Task: estimate the evGW0@PBEsol result for monoclinic O7SrTi3 (space group P2_1/m).
Answer: photon energy at which the absorption coefficient reaches 10 μm⁻¹ 5.787 eV, reflectance at 589 nm 12.40 %, index of refraction at 589 nm 2.087, extinction coefficient k at 589 nm 0.000, index of refraction at 193 nm 3.076 and extinction coefficient k at 193 nm 0.864